Simulation summary

WSe2(bottom)/MoSe2(middle)/WSe2(top) trilayer in AbA CaC AbA registry, site letters run upward, cations lowercase and anions uppercase, layers constrained to equal in-plane lattice constants by rev-vdW-DF2 (remark: not checked against measurements) => cell parameter a 3.297 Å, interlayer binding energy per van der Waals gap 22.46 meV/Å², potential step (top vacuum minus bottom vacuum) 0.0 mV, out-of-plane dipole moment per unit area P_2D (positive upward) 0.000 pC/m
R-stacked bilayer WSe2 sliding from the AbA BcB to the AbA CaC configuration, under a normal load of 2 GPa, stacking sequence read from the bottom, uppercase = anion by rev-vdW-DF2 (remark: not checked against measurements) => cell parameter a (kept at the isolated-layer value) 3.299 Å, change in the electrostatic potential step (top vacuum minus bottom vacuum) 157.9 mV, switchable P_2D (half the absolute change in vertical dipole per area) 0.699 pC/m, monolayer C11^2D 124.9 N/m, monolayer C12^2D 22.6 N/m
a 4-layer stack of InSe in AbbA CaaC AccA CbbC stacking, sites lettered from the bottom, anions in capitals by rev-vdW-DF2 (remark: not checked against measurements) => cell parameter a (kept at the isolated-layer value) 4.035 Å, interlayer binding energy per van der Waals gap 15.74 meV/Å², potential step (top vacuum minus bottom vacuum) 0.0 mV, out-of-plane dipole moment per unit area P_2D (positive upward) 0.000 pC/m
a 3-layer stack of H-MoTe2 in AbA BcB AbA stacking, sites lettered from the bottom, anions in capitals by rev-vdW-DF2 (remark: not checked against measurements) => cell parameter a (kept at the isolated-layer value) 3.523 Å, interlayer binding energy per van der Waals gap 22.73 meV/Å², potential step (top vacuum minus bottom vacuum) 0.0 mV, out-of-plane dipole moment per unit area P_2D (positive upward) 0.000 pC/m
a 5-layer stack of MoS2 in AbA BcB CaC BcB CbC stacking, sites lettered from the bottom, anions in capitals by optB86b-vdW (remark: not checked against measurements) => cell parameter a (kept at the isolated-layer value) 3.161 Å, interlayer binding energy per van der Waals gap 25.26 meV/Å², potential step (top vacuum minus bottom vacuum) -59.7 mV, out-of-plane dipole moment per unit area P_2D (positive upward) -0.529 pC/m
5-layer stack of BN in Ab Bc Cb Ac Ca stacking, bottom-up stacking notation, uppercase anions by LDA (remark: not checked against measurements) => cell parameter a (kept at the isolated-layer value) 2.489 Å, potential step (top vacuum minus bottom vacuum) 0.2 mV, out-of-plane dipole moment per unit area P_2D (positive upward) 0.002 pC/m
a 5-layer stack of WS2 in AbA BcB CaC AbA CaC stacking, sites lettered from the bottom, anions in capitals by LDA (remark: not checked against measurements) => cell parameter a (kept at the isolated-layer value) 3.131 Å, potential step (top vacuum minus bottom vacuum) -157.0 mV, out-of-plane dipole moment per unit area P_2D (positive upward) -1.390 pC/m
monolayer Ga2Se3 in the α-In2Se3 structure, +1% in-plane biaxial strain, relaxed starting from a polar phase, metal coordination number 4 in the lower sublayer and 6 in the upper by r2SCAN+rVV10 (remark: not checked against measurements) => cell parameter a 3.814 Å, separation of the two outermost atomic planes 6.25 Å, height of the middle anion above the metals' mean 0.365 Å, out-of-plane dipole moment per unit area P_2D (positive upward) -11.11 pC/m, electrostatic potential jump across the slab, top minus bottom vacuum -1.255 V, mean in-plane 2D stress (positive if tensile) 1.32 N/m
bilayer of GaSe-type In2SSe (S-In-In-Se from the bottom) on InSe sliding from AbbA BccB to AbbA CaaC stacking, site letters run upward, cations lowercase and anions uppercase, layers constrained to equal in-plane lattice constants by optB86b-vdW (remark: not checked against measurements) => cell parameter a 3.982 Å, change in the electrostatic potential step (top vacuum minus bottom vacuum) -22.1 mV, switchable P_2D (half the absolute change in vertical dipole per area) 0.098 pC/m
R-stacked bilayer MoSe2 sliding from the AbA BcB to the AbA CaC configuration, under a normal load of 2 GPa, stacking sequence read from the bottom, uppercase = anion by optB86b-vdW (remark: not checked against measurements) => cell parameter a (kept at the isolated-layer value) 3.291 Å, change in the electrostatic potential step (top vacuum minus bottom vacuum) 154.9 mV, switchable P_2D (half the absolute change in vertical dipole per area) 0.686 pC/m, monolayer C11^2D 116.4 N/m, monolayer C12^2D 25.3 N/m
stack of MoS2, WS2 and WS2 (bottom to top) in AbA BcB CaC stacking, site letters run upward, cations lowercase and anions uppercase, layers constrained to equal in-plane lattice constants by LDA (remark: not checked against measurements) => cell parameter a 3.127 Å, potential step (top vacuum minus bottom vacuum) -118.5 mV, out-of-plane dipole moment per unit area P_2D (positive upward) -1.049 pC/m
a bilayer of α-In2Se3 (fourfold side down) on α-In2Se3 (fourfold side up) sliding from AcBbA BcCaB to AcBbA CaAbC stacking, at +1% biaxial strain, sites lettered from the bottom, anions in capitals by r2SCAN+rVV10 (remark: not checked against measurements; a layer's own planes slip at some shifts, so it may keep its form only by symmetry) => a (fixed at the monolayer value for the given strain) 4.068 Å, change in the electrostatic potential step (top vacuum minus bottom vacuum) -7.7 mV, switchable P_2D (half the absolute change in vertical dipole per area) 0.034 pC/m, interlayer adhesion energy 15.03 meV/Å², peak shear stress between the layers 322 MPa